{"compound": "Ca₂Hf₇O₁₆", "space_group": "R-3", "method": "r²SCAN", "distance to the next valence band [eV]": 0.16}